Task: estimate the HSE06 result for orthorhombic Hf2CrN (space group Immm) (constrained to the Hf2TiN lattice).
Answer: electronic DOS in a window of about ±0.2 eV centered on the Fermi energy 0.446 states/eV per atom, spin polarisation in the vicinity of the Fermi level 27.77 % and largest single-site spin moment (m_max) 2.701 μB

Q: What does PET-OMAD-S+D3(BJ) (machine-learned potential) give for trigonal Li2Nb2Se3S (space group P3m1) (uniaxially strained by +3% along [11-20])?
A: The V/N is 16.4 Å^3/atom.

Task: estimate the RPA@r2SCAN result for fluorite calcium difluoride.
Answer: formation enthalpy -4.19 eV atom⁻¹
In the lab, CaF2 (Fm-3m) shows a formation enthalpy of -1228 kJ/mol (fluorite, 298.15 K).

Q: What does r2SCAN50 give for rhombohedral Sr2CN2O (space group R-3m)?
A: The calculated band gap is 7.65 eV.

Task: estimate the r2SCAN result for rhombohedral Ge4SSeTe2 (space group R-3m) (pressurized to 1.5 GPa).
Answer: cell length a 4.036 Å, unit-cell parameter c 39.27 Å, ρ 5.906 g/cm³, mean nearest-neighbour (NN) spacing 2.810 Å and mean distance d_avg of the 6 nearest atoms from the Ge site 2.850 Å

Task: estimate the HSE06 result for rhombohedral BeHg4SSe4 (space group R3m).
Answer: calculated direct gap Eg,dir 0.327 eV and hole conductivity effective mass (directional harmonic mean) 0.094 m_e

Task: estimate the HSE06 result for trigonal NbTi2C2N (space group P3m1) (constrained to the HfTi2C2N lattice).
Answer: electronic DOS in a window of about ±0.2 eV centered on the Fermi energy 0.255 states/eV per atom

Q: What does LDA give for orthorhombic MgCdCu4O6 (space group Pmm2)?
A: The enthalpy of mixing ΔH_mix from the Pmmn end members MgCu2O3 and CdCu2O3 is 5.857 meV/atom.

Q: What does r2SCAN give for YAgSn2S4 (space group P2/m)?
A: The V/N is 23.1 Å^3/atom.

Task: estimate the LAK result for rhombohedral PbSi3Ge4 (space group R3m) (biaxially strained by -1.5% in the (0001) plane).
Answer: electronic DOS in a window of about ±0.2 eV centered on the Fermi energy 0.131 states/eV per atom

Task: estimate the r2SCAN+D3(BJ)-ATM result for rhombohedral RbLi2YCl6 (space group R-3) (pressurized to 6 GPa).
Answer: minimum optical phonon frequency ω_min at the Γ point (imaginary modes negative) 50.29 1/cm, average high-frequency dielectric constant 2.780, directionally averaged long-wavelength refractive index 1.667 and birefringence (ne − no) -0.075

Task: estimate the SevenNet-l3i5+D3(BJ) (machine-learned potential) result for trigonal HfAs2O6F2 (space group P-3m1) (remark: without LO-TO splitting).
Answer: highest Γ-point phonon frequency 997 1/cm